First-principles data

Within r2SCAN+U and HSE06, Ni<sub>2</sub>MnSnO<sub>6</sub> (R3) is found to have an electronic permittivity of 5.66, an ionic permittivity of 7.07, a refractive index of 2.38, a birefringence of 0.017, a reflectance below the gap of 0.167 and an electronic polarisability of 14.8 Å³ per formula unit.
Within HSE06, NdSbO<sub>4</sub> (P2<sub>1</sub>/c) is found to have an electronic permittivity of 3.93, a refractive index of 1.98, a birefringence of 0.056, a reflectance below the gap of 0.109 and an electronic polarisability of 9.44 Å³ per formula unit.
Experiment gives Tl3InF6 (Fm-3m) a refractive index of 1.746 (cubic, single crystal, at 589 nm). Within HSE06, Tl3InF6 (Fm-3m) is found to have an electronic permittivity of 2.93, a refractive index of 1.71, a birefringence of 0.000, a reflectance below the gap of 0.069 and an electronic polarisability of 18.8 Å³ per formula unit.
CuIn<sub>4</sub>SbS<sub>8</sub> (R3m) was studied in HSE06, where its electronic permittivity equals 7.65, its refractive index equals 2.77, its birefringence equals 0.063, its reflectance below the gap equals 0.220 and its electronic polarisability equals 52.2 Å³ per formula unit.
As measured, Cu2ZnGeS4 (phase not stated) has an electronic permittivity of 6.3 (Sellmeier extrapolation to infinite wavelength, spectroscopic ellipsometry) and a refractive index of 2.65 (at 886 nm, at photon energy 1.4 eV). Within r²SCAN, stannite CZGS is found to have an electronic permittivity of 8.12, an ionic permittivity of 2.34, a refractive index of 2.85, a birefringence of 0.153, a reflectance below the gap of 0.231 and an electronic polarisability of 24.9 Å³ per formula unit.
Within r2SCAN+rVV10 and HSE06, CrPSe<sub>3</sub>S (C2/m) is found to have an electronic permittivity of 7.56, an ionic permittivity of 1.79, a refractive index of 2.75, a birefringence of 0.716, a reflectance below the gap of 0.218 and an electronic polarisability of 22.1 Å³ per formula unit.
Within r²SCAN, Al4CON2 (I-42m) is found to have an electronic permittivity of 4.62, an ionic permittivity of 4.56, a refractive index of 2.15, a birefringence of 0.014, a reflectance below the gap of 0.133 and an electronic polarisability of 11.3 Å³ per formula unit.
LuScO<sub>3</sub> (P6<sub>3</sub>cm) was studied in r²SCAN, where its electronic permittivity equals 4.05, its ionic permittivity equals 11.8, its refractive index equals 2.01, its birefringence equals 0.060, its reflectance below the gap equals 0.113 and its electronic polarisability equals 7.77 Å³ per formula unit.
LuN (Fm-3m) was studied in HSE06, where its electronic permittivity equals 8.36, its refractive index equals 2.89, its birefringence equals 0.000, its reflectance below the gap equals 0.236 and its electronic polarisability equals 4.51 Å³ per formula unit.
Within HSE06, TaVF<sub>6</sub> (R-3m) is found to have an electronic permittivity of 2.28, a refractive index of 1.51, a birefringence of 0.008, a reflectance below the gap of 0.041 and an electronic polarisability of 9.39 Å³ per formula unit.
Within HSE06, brannerite-type CdV<sub>2</sub>O<sub>6</sub> (C2/m) is found to have an electronic permittivity of 4.87, a refractive index of 2.21, a birefringence of 0.265, a reflectance below the gap of 0.142 and an electronic polarisability of 14.4 Å³ per formula unit.
Na<sub>3</sub>In(PO<sub>4</sub>)<sub>2</sub> (C2/m) was studied in HSE06, where its electronic permittivity equals 2.58, its refractive index equals 1.61, its birefringence equals 0.047, its reflectance below the gap equals 0.054 and its electronic polarisability equals 13.6 Å³ per formula unit.
AgInZrS4 (Imma) was studied in r²SCAN, where its electronic permittivity equals 8.27, its ionic permittivity equals 18.0, its refractive index equals 2.88, its birefringence equals 0.160, its reflectance below the gap equals 0.234 and its electronic polarisability equals 26.9 Å³ per formula unit.
CuGa<sub>5</sub>S<sub>8</sub> (C2) was studied in HSE06, where its electronic permittivity equals 5.69, its refractive index equals 2.38, its birefringence equals 0.015, its reflectance below the gap equals 0.167 and its electronic polarisability equals 42.1 Å³ per formula unit.
BaBi<sub>2</sub>Mo<sub>4</sub>O<sub>16</sub> (C2/c) was studied in r²SCAN, where its electronic permittivity equals 4.47, its ionic permittivity equals 21.1, its refractive index equals 2.11, its birefringence equals 0.142, its reflectance below the gap equals 0.128 and its electronic polarisability equals 42.8 Å³ per formula unit.
Sr<sub>8</sub>PtSi<sub>2</sub>O<sub>14</sub> (C2) was studied in HSE06, where its electronic permittivity equals 3.36, its refractive index equals 1.83, its birefringence equals 0.038, its reflectance below the gap equals 0.086 and its electronic polarisability equals 38.3 Å³ per formula unit.